Simulation summary

Calculations on the band of the antisymmetric C-H stretch of CH3 bonded to Si (the higher in wavenumber of 2 such; 3 modes per cell) at the reacting site after the step O-H* + O-SiMe2(NMe2)* → (O)2SiMe2* + HNMe2 (earlier: SiMe2(NMe2)2 binds at O-H and loses NMe2 as HNMe2) on amorphous InGaZnO4 with a surface OH density of 6.9 nm⁻² (1.2 nm² per periodic cell) with r2SCAN+rVV10 (remark: one small patch, and a learned potential made the glass; the product may have lower forms) yield a mean length of the stretching bonds of 1.094 Å and a Cartesian force constant between the bond's two atoms (along the bond) of 30.2 eV/Å². Calculations on gaseous ReOF3 (name: trifluorooxorhenium) with G0W0@ωB97X-D3(BJ)//ωB97X-D3(BJ) (remark: not checked against measurements) yield a binding energy of occupied level 7 (counted from the highest, with levels of like energy grouped) of 15.2 eV, a binding energy of occupied level 8 (counted from the highest, with levels of like energy grouped) of 15.8 eV, a binding energy of occupied level 9 (counted from the highest, with levels of like energy grouped) of 16.6 eV, a binding energy of occupied level 10 (counted from the highest, with levels of like energy grouped) of 17.1 eV, a binding energy of occupied level 11 (counted from the highest, with levels of like energy grouped) of 17.5 eV and a binding energy of occupied level 12 (counted from the highest, with levels of like energy grouped) of 17.8 eV. With ωB97X-D3(BJ), we obtain for the gas-phase protolysis In(CH3O)F2 + CH3OH → In(CH3O)2F + HF a reaction entropy at 298 K and 1 bar of -24.1 J/(mol K) and a zero-point contribution to the reaction enthalpy of -6.7 kJ/mol. Calculations on an O atom (bonded to 1 In, 1 Ga and 2 Zn; 3.36 Å from the defect) at an O vacancy (charge +2; the missing O was bonded to 2 In and 1 Ga; nearest metals Ga at 2.3 Å, In at 2.5 Å, In at 2.6 Å, Zn at 2.9 Å and In at 3.1 Å) in In-Ga-Zn oxide (amorphous, 3:2:1 metal atomic ratio) with HSE06 on r2SCAN geometries (remark: such values missed their lab check; a learned potential made the glass) yield a quadrupole coupling C_Q of ¹⁷O of -3.19 MHz. Calculations on the nearest metal to an H on metal at an O vacancy holding one H (charge -1; with two electrons trapped on metals) in In-Ga-Zn oxide (amorphous, 3:1:2 metal atomic ratio) with LAK ΔSCF on r2SCAN geometries (remark: not checked against measurements; a learned potential made the glass; without the cell's charged background, about 0.2 eV higher per unit of positive charge; most sites may ionize in a larger cell; most sites are probably less stable than at charge +1) yield a core-level Ga 2p binding-energy shift (relative to its element's mean in the defect-free film, mean over 4 sites where that is Ga) of 0.00 eV, a core-level Ga 2p binding-energy shift (relative to its element's mean in the defect-free film, lowest of 4 sites where that is Ga) of -0.27 eV, a core-level Ga 2p binding-energy shift (relative to its element's mean in the defect-free film, highest of 4 sites where that is Ga) of 0.50 eV, a core-level Zn 2p binding-energy shift (relative to its element's mean in the defect-free film, mean over 9 sites where that is Zn) of 0.14 eV, a core-level Zn 2p binding-energy shift (relative to its element's mean in the defect-free film, lowest of 9 sites where that is Zn) of -0.48 eV and a core-level Zn 2p binding-energy shift (relative to its element's mean in the defect-free film, highest of 9 sites where that is Zn) of 0.49 eV. Calculations on the etch step *OH + *OH → *O + H2O(g) (H2O forming from OH and a neighbouring OH; once the site has reacted with 2 HCl) on bare monoclinic ZrO2(001) (1.07 nm² cell) with rev-vdW-DF2//r2SCAN+rVV10 (remark: not checked against measurements; the product is barely a minimum; the surface is metastable, as it has a lower form) yield a desorption energy of the gaseous product of 0.48 eV. With harmonic transition-state theory on rev-vdW-DF2, we obtain for the reaction HF* → F* + H* on Al/Ir-terminated IrAl(110) precovered with 11.7 F per nm² (slab cell with a surface area of 1.02 nm²) (remark: this method missed its lab check on clean surfaces' barriers; the surface itself rearranges; the layer rearranges into a lower form than its reference; the layer has a lower arrangement that the search missed; counts from the reactant's rearranged layer; the top may be too high, as its layer is in a higher form than the reactant's; may include a further rebuilding of the surface) a log10 of the forward rate constant in s⁻¹ (200 °C) of 7.7, a log10 of the forward rate constant in s⁻¹ (300 °C) of 8.7 and a log10 of the forward rate constant in s⁻¹ (400 °C) of 9.4. Calculations on an O atom (bonded to 4 Zn; 2.88 Å from the defect) at an O vacancy holding two H (charge 0; as two H on metals; the missing O was bonded to 1 Ga and 3 Zn; nearest metals Ga at 1.8 Å, Zn at 2.0 Å, Zn at 2.7 Å, Zn at 2.8 Å and Zn at 3.1 Å) in amorphous Ga-Zn mixed oxide with a molar Ga-to-Zn ratio of 1:5 with r2SCAN meta-GGA (remark: not checked against measurements; a learned potential made the glass; with the core hole its sign may differ) yield an initial-state O 1s binding-energy shift (relative to its element's mean in the defect-free film) of 0.03 eV and an initial-state O 1s binding-energy shift (relative to the same atom without the defect) of 0.19 eV. With RPBE//rev-vdW-DF2, we obtain for the reaction Ni(CH2CHCH2)(Cp)* → Ni(CH2CHCH)(Cp)* + H* on Al/Ni-terminated NiAl(110) precovered with 2.1 CH3CH(CH2)CH3 per nm² (slab cell with a surface area of 0.94 nm²) an energy of the transition state relative to the gas-phase reactant of 2.16 eV and an energy of the transition state less that on the clean surface, both relative to the gas of 0.59 eV. Calculations on OH on fluorinated wurtzite ZnO(0001) (5.6 bridging F/nm²) (0.92 intact molecules per nm²) with rev-vdW-DF2//r2SCAN+rVV10 (remark: not checked against measurements; a self-trapped state could be lower; the gap nearly closes, so it's sensitive to the cell and method; the slab has an unscreened polarization field) yield an adsorption energy (negative if bound) of -2.06 eV. Calculations on substitutional Bi in silicon (Si) (charge 0, spin 1/2, about Td symmetry, nucleus: Si with 4 Si at 2.36 Å, 4.48 Å from the atom with the most spin, mean of 6 alike) with PBEsol on HSE06 geometries (remark: the cell is far too small for this state) yield a net spin on the atom (in its Voronoi cell) of 0.003 electrons. Calculations on the aqueous cleavage of the Ge-O bond of Ge(OH)3-OSiH3 (a cluster model of SiGe's oxide) by oxalic acid (3 additional explicit water molecules, 1 M etchant, associative mechanism) with LC-ωPBE-D3(BJ)/SMD//B3LYP-D4 (remark: this method missed its lab check; the change with temperature is unreliable) yield a log10 of the Eyring rate per bond in s⁻¹ (80 °C, 1 mol/L of etchant) of 2.9. Calculations on an O atom (bonded to 3 In at 2.05 to 2.10 Å) in amorphous In-Ga oxide (In:Ga = 2:1) (defect-free, quenched sample 6) with HSE06 on r2SCAN geometries (remark: such values missed their lab check; a learned potential made the glass) yield a quadrupole coupling C_Q of ¹⁷O of 4.63 MHz. Calculations on boron ingress at the (10-11) face of ruthenium (1.5 × 10¹⁴ B atoms/cm², from the preferred adsorption site to the preferred site up to 2.15 Å below the surface) with r2SCAN+rVV10 + harmonic transition-state theory on rescaled rev-vdW-DF2 geometries and vibrations (remark: not checked against measurements) yield a log10 of the rate constant in s⁻¹ (200 °C) of -7.2, a log10 of the rate constant in s⁻¹ (300 °C) of -3.6 and a log10 of the rate constant in s⁻¹ (400 °C) of -1.1. Calculations on a surface O atom (bonded to 3 In, and to Ga of the adsorbate; 0.4 Å below the adsorbate-free surface's top heavy atom) beside the adsorbed product of the step O-GaMe2* + H2O → O-GaMe(OH)* + CH4 (earlier: GaMe3 binds at O-H and loses Me as CH4) on hydroxylated bixbyite In2O3(111) surface with 3.4 bridging OH groups per nm² (adsorbate coverage of 0.56 per nm²) with HSE06 ΔSCF on r2SCAN+rVV10 geometries (remark: its lab check passed, but had no case like this; the product may have lower forms) yield a core-level O 1s binding energy (from the vacuum level of the adsorbate-free surface, calibrated to one measured line) of 534.34 eV and a core-level O 1s binding-energy shift (relative to the substrate's own line) of 0.51 eV. Calculations on an In atom (bonded to 6 O at 2.14 to 2.25 Å) in In-Ga-Zn oxide (amorphous, 2:1:3 metal atomic ratio) (quenched, defect-free, sample ID 5) with HSE06 on r2SCAN geometries (remark: such values missed their lab check, which had only other elements; a learned potential made the glass) yield a quadrupole coupling C_Q of ¹¹⁵In of 120 MHz. With TASK on r2SCAN+rVV10 geometries, we obtain for the short-circuited Ru(0001)/Pca2_1-ZrO2(111)/Ru(0001) heterostructure (6 cation planes thick, hcp Ru strained to fit the film, abrupt single-domain model, polarization counted from cubic fluorite, with 1/2 F added for each outermost cation at its top interface, at the bottom electrode) (remark: the same calculation in r2SCAN+rVV10 missed its lab check; rough, as the potential in the film isn't linear; includes any change in the interface's bonding) a change in the electron barrier on polarization switching (pointing away from the electrode minus toward it) of -0.17 eV. With ωB97M-V//r2SCAN+rVV10, we obtain for the etch reaction MgF2(s) + PEt3(g) → MgF2(PEt3)(g) of MgF2 bulk (space group P42/mnm) (remark: only r2SCAN+rVV10 has a lab check's verdict) an overall reaction energy per atom removed of 3.05 eV. With r2SCAN meta-GGA, we obtain for a Ga atom (bonded to 4 O; 3.61 Å from the defect) at interstitial H (charge -1; as H on metal; nearest metals Zn at 1.7 Å, Zn at 1.8 Å, Zn at 1.9 Å, Zn at 2.6 Å and Zn at 3.3 Å) in amorphous Ga-Zn oxide (Ga:Zn = 1:2) (remark: such values missed their lab check; a learned potential made the glass; usually not the lowest form at this charge) a quadrupole coupling C_Q of ⁷¹Ga of -3.9 MHz and a field-gradient asymmetry η of 0.85. Calculations on Si on C's site next to interstitial O in 4H-SiC (space group P63mc) (on the quasi-cubic site of C, net spin 0 μB at charge +2 and 1 μB at charge +1, in a metastable form at charge +2) with DD-r2SCAN (remark: one charge is never the lowest (negative U)) yield a transition level above valence band (+2/+1) of 1.51 eV and a transition level below conduction band (+2/+1) of 1.99 eV. With collision-limit rate theory on r2SCAN-D4//ωB97X-D3(BJ), we obtain for the homogeneous gas reaction in which TiH2F2 and AlH3 swap ligands to yield TiH3F and AlH2F (remark: not checked against measurements; no saddle was found, and the real rate may be far lower; the pair may be trapped as a complex) a log10 of an upper bound on the rate constant in cm³ molecule⁻¹ s⁻¹ (100 °C, high-pressure limit) of -16.4, a log10 of an upper bound on the rate constant in cm³ molecule⁻¹ s⁻¹ (200 °C, high-pressure limit) of -14.8, a log10 of an upper bound on the rate constant in cm³ molecule⁻¹ s⁻¹ (300 °C, high-pressure limit) of -13.7 and a log10 of an upper bound on the rate constant in cm³ molecule⁻¹ s⁻¹ (400 °C, high-pressure limit) of -12.9. Calculations on the transition state in the aqueous cleavage of the Si-Cl bond of Si(SiH3)3-Cl (a cluster model of silicon after a halogen's etch) by acid hydrolysis with H3O⁺ (6 further explicit waters, etchant at 1 mol/L, direct path with no adduct; at this point: Si-O forms, Si-Cl breaks and H transfer) with B3LYP-D4/C-PCM yield a Si-Cl distance (bond to the leaving group) of 2.655 Å, a magnitude of the imaginary frequency of 619 cm-1, a Si-O distance (forming bond) of 1.852 Å and an angle between the forming bond and the bond to the leaving group of 178 degrees. With PBE0-D3(BJ)//ωB97X-D3(BJ), we obtain for ReCl5 + SiH2 → Re(SiH2Cl)Cl4 (insertion, gas phase) (remark: the same calculation in ωB97M-V missed its lab check on transition metals' reaction enthalpies; strong spin-orbit coupling is left out; the bond is only partly broken in the product) a reaction enthalpy at 298 K of -295.6 kJ/mol. With r2SCAN+rVV10, we obtain for the band of the O-H stretch of weakly hydrogen-bonded OH bonded to Si (the higher in wavenumber of 2 such; 2 modes per cell) at the reacting site after the step O-SiMe3* + AlCl3 → O-AlCl2* + SiMe3Cl (earlier: SiMe3(NMe2) binds at O-H and loses NMe2 as HNMe2) on α-cristobalite SiO2(101) surface with 4.9 single silanol groups per nm² (1.6 nm² per periodic cell) (remark: such values missed their lab check in r2SCAN+rVV10; the product may have lower forms) a harmonic wavenumber of the band's lowest mode of 3739 cm-1 and a harmonic wavenumber of the band's highest mode of 3763 cm-1.